wurtzite gallium mononitride, gallium-site niobium (Nb$_\text{Ga}$), charge +1, spin 1/2, about C1 symmetry, nucleus: N with 3 Ga at 1.97 to 1.98 Å and 1 Nb at 2.05 Å, 2.05 Å from the atom with the most spin; PBEsol on HSE06 geometries; isotropic ¹⁴N hyperfine coupling a: -3.08 MHz; axial ¹⁴N hyperfine coupling b (A∥ = a + 2b): 1.57 MHz; quadrupole coupling eQVzz/h of ¹⁴N: -1.04 MHz; net spin on the atom (in its Voronoi cell): 0.045 electrons
wurtzite aluminium nitride, aluminum-site technetium (Tc$_\text{Al}$), charge +2, spin 1, about C3v symmetry, nucleus: N with 4 Al at 1.88 to 1.96 Å, 2.92 Å from the atom with the most spin; PBEsol on HSE06 geometries; isotropic ¹⁴N hyperfine coupling a: -0.26 MHz; axial ¹⁴N hyperfine coupling b (A∥ = a + 2b): 0.10 MHz; quadrupole coupling eQVzz/h of ¹⁴N: 0.56 MHz; net spin on the atom (in its Voronoi cell): -0.003 electrons
h-boron nitride [P6$_3$/mmc, #194], vacancy–silicon complex (V$_\text{B}$–Si$_\text{B}$), at the measured lattice, charge -3, spin 1/2, about C1 symmetry, nucleus: N with 2 B at 1.41 to 1.45 Å and 1 Si at 1.71 Å, 1.71 Å from the atom with the most spin; DD-PBE0 on HSE06 geometries; isotropic ¹⁴N hyperfine coupling a: 5.59 MHz; axial ¹⁴N hyperfine coupling b (A∥ = a + 2b): 1.87 MHz; net spin on the atom (in its Voronoi cell): 0.033 electrons